DFT results

Task: estimate the PBEsol on r²SCAN geometries result for Ag on the Si site (AgSi) in CoSi2 (Fm-3m) (rich limits set by the pure elements or spontaneous vacancies, ignoring other compounds) (remark: not checked against measurements).
Answer: heat of solution of bulk silver at the Co-rich limit 1.84 eV and heat of solution of bulk silver at the Si-rich limit 2.70 eV

Task: estimate the ωB97M-V/SMD//B3LYP-D4 with no outer waters result for the triply charged cation [Ru(C2H3N3)(H2O)5]³⁺ in water (octahedral, doublet, ligand bound by 1 ring N, protonated at ring N; ligand, in any protonation state: 1,2,4-triazole).
Answer: Ru–N(ring) Wiberg bond index 0.49, smallest Ru–O(water) Wiberg bond index (WBI) 0.29 and greatest Ru–Ow Wiberg index among the water ligands 0.42

Task: estimate the optB88-vdW//rev-vdW-DF2 result for adsorbed SiCH3 + adsorbed H → adsorbed CH4 + adsorbed Si over Mo(110) (remark: the same calculation in rev-vdW-DF2 missed its lab check; only an estimate, as no saddle converged).
Answer: activation energy Ea (reference: reactants adsorbed separately) 1.62 eV

Task: estimate the ωB97M-V//ωB97X-D3(BJ) result for ion-pair production in the gas phase (e + Ru(CO)4(PF3) → Ru(CO)4⁺ + PF3⁻ + e) (remark: not checked against measurements).
Answer: thermodynamic threshold energy at 0 K 8.97 eV